Calculated properties

Compound & Space group & System & Theory & Remark & O 1s binding energy shift relative to defect-free bulk in the initial-state approximation (single atom 1.2 Å from the defect centre) [eV] & O 1s binding energy shift relative to defect-free bulk in the initial-state approximation (single atom 2.3 Å from the defect centre) [eV] & Initial-state O 1s BE shift vs. the perfect crystal (avg. of 2 atoms, 2.6 Å from defect center) [eV] & O 1s binding energy shift relative to defect-free bulk in the initial-state approximation (single atom 2.8 Å from the defect centre) [eV] & O 1s binding energy shift from the defect-free crystal in the initial-state approximation, for one atom 3.0 Å from the defect centre (lower value of 2 site types at this distance) [eV] & Initial-state O 1s core-level binding energy shift relative to the pristine crystal for an atom 3.0 Å from the defect center (higher value of 2 inequivalent site types at that distance) [eV] \\
\hline
alpha-aluminum(III) oxide & R-3c, No. 167 & (H_{i} + Hf_{Al}) complex, charge -2 & DFT (r2SCAN) & such values missed their lab check & -1.99 & -1.05 & -1.31 & -1.73 & -1.50 & -0.98 \\